Calculated properties

According to GGA-PBE, Sn_Bi in LaBi2O4Br (#123) (x_Sn = 12.5%) has a lattice parameter a of 4.004 angstrom, a unit-cell parameter c of 9.453 angstrom, a mean distance between the dopant and its 4 nearest neighbours of 2.164 angstrom and a lattice volume change on a per-atom basis of -0.681 %.

At the GGA-PBE level, ordered Mg0.25Zn0.75O (#215) (remark: doubtful) shows a ⟨ε∞⟩ of 4.442.

According to GGA-PBE, a NbW(100) slab (#65) (9.7 Å thin film) has an average DOS within approximately ±0.2 eV of the Fermi level of 1.291 states/eV per atom.

According to GGA-PBE, Si_B in GaAlBAs3 (#20) (1 out of 4) (remark: doubtful) has an energy of substitution of 0.3 eV.